Calculated properties

Within PET-OMat-S (machine-learned potential), IrRh$_2$Al$_3$ (C2/m, no. 12) (-2.4% biaxial strain in the (001) plane) is found to have an atomic volume of 13 Å3/atom.